Calculated properties

With r²SCAN molecular dynamics, we obtain for the recoil ejection of F from the surface of rearranged form of amorphous InGaZnO4 with OH, then modified (added HF: 0.9 per nm²) (kick along the outward normal to the F atom, which has 1 F-Ga bond to the surface and lies 0.22 Å below the highest atom, 1.16 nm² cell at 0 K) (remark: not checked against measurements; the fragment may still share charge with the slab where its flight was stopped; a learned potential made the glass) a threshold recoil energy E<sub>th</sub> of 5.70 eV and a recoil threshold in units of the frozen-atom removal energy of 0.98.
With ωB97M-V//r²SCAN+rVV10, we obtain for the reaction PH3(g) + CH3* → PH2* + CH4(g) (exchange with a surface group; the molecule's H atom bonds to the surface group's C atom, and the rest of the molecule stays on the surface) at a surface Ga atom on otherwise clean GaSb(110) surface (a neighbouring Sb bears H, 1.58 nm² cell) (remark: not checked against measurements) an adsorption energy of the reactant before it reacts (negative values mean binding) of -0.86 eV, an E(separated products) − E(separated reactants) of -0.69 eV, an E(adsorbed products) − E(separated reactants), before desorption of -0.96 eV and an E<sub>des</sub> (product) of 0.26 eV.
Calculations on a surface Co atom (bonded to 9 Co, and to C of the adsorbate; 0.1 Å above the adsorbate-free surface's top heavy atom) beside intact adsorbed W(CO)6 on bare Co(0001) (coverage 1.19 per nm²) with r²SCAN ΔSCF on r²SCAN+rVV10 geometries (remark: its lab check passed, but had no case like this; its calibration, in a metal, may not carry over; at best metastable, as a reacted form is lower; about the mean of a spin-split line) yield an E<sub>B</sub>(Co 2p3/2) (E<sub>F</sub> = 0, calibrated to one experimental line) of 778.48 eV.
With GGA-PBEsol, we obtain for wurtzite AlN co-doped with Zn (8.33% of cation sites) and Ti (8.33% of cation sites) ((0001) film at -1% biaxial strain, one quasi-random Al40Zn4Ti4N48 cell, uniform polarization reversal through the layered hexagonal structure) (remark: not checked against measurements) a polarisation switching barrier of 391.4 meV per formula unit, an energy of the polarization-reversed state with respect to the starting state, for a fixed dopant arrangement of 3.5 meV per formula unit and a P<sub>s</sub> along c (ΔP/2) of 134.8 μC/cm2.
Calculations on thermal ALD of Ni<sub>2</sub>Al<sub>3</sub> on Al-terminated Ni<sub>2</sub>Al<sub>3</sub>(10-11) using Ni(iPr-amd)2 followed by Al(CH<sub>3</sub>)<sub>3</sub> (doses: 10 Pa for 2 s then 100 Pa for 10 s, with 5 s purges, iPr-amd: N,N'-diisopropylacetamidinate) with a mean-field microkinetic model on RPBE//rev-vdW-DF2 (worse than guessing on published processes) (remark: this model missed its lab check; the precursor already loosens a ligand as it lands; the model has no sink for the precursor's carbon, so any that stays limits growth; saturation is unsure, as dense layers rebuild the surface; no growth of Ni2Al3, with solid C favoured; that may be false, as this functional puts deposition too far uphill; the co-reactant alone keeps depositing its own metal) yield a net per-cycle Al growth at 300 °C of 0.31 atoms/nm² and a net per-cycle Ni growth at 300 °C of 0.00 atoms/nm².
Calculations on an O atom (neighbours Ga at 1.93 Å (which has 3 O), Ga at 1.93 Å (6 O), In at 2.19 Å (6 O); 3.29 Å from the defect) at an O vacancy with one H 3.2 Å away (charge -1; as H on metal; the missing O was bonded to 3 In and 1 Ga; the metals nearest to the vacant site are Ga at 1.7 Å, In at 1.8 Å, In at 2.5 Å, Ga at 3.6 Å and Ga at 3.7 Å) in In-Ga-O in the amorphous phase (In:Ga at. ratio 1:1) with HSE06 on r²SCAN geometries (remark: such values missed their lab check; a learned potential made the glass; metals trap two of the electrons, and in HSE06 such forms are almost never as stable as charge +1) yield a C_Q (e²qQ/h) of ¹⁷O of -2.35 MHz and an asymmetry parameter η of the electric field gradient tensor of 0.89.
Calculations on COOH on Ru(0001) with 1.3 hfac nm⁻² preadsorbed (1.59 nm² cell, hfac: hexafluoroacetylacetonate) with rev-vdW-DF2 (remark: this method missed its lab check on clean surfaces) yield an energy of formation from H<sub>2</sub>O(g), CH<sub>4</sub>(g) and H<sub>2</sub>(g) of 0.93 eV.
With r²SCAN+rVV10, we obtain for a shorted capacitor of polar (Pca21) ZrO2 (001) between W(110) electrodes (8 cation planes thick, bcc W strained to fit the film, abrupt single-domain model, polarization counted from cubic fluorite, with 1/2 O removed and 1/2 F added for each outermost cation at its top interface, polarized toward the top interface) (remark: the same calculation in HSE06 missed its lab check) an n-type SBH (polarization away from the interface) of 1.58 eV, an electron Schottky barrier height with polarization pointing toward the interface of 1.54 eV, a p-type Schottky barrier with polarisation pointing away from the interface of 2.84 eV and a p-type SBH (polarization into the interface) of 2.87 eV.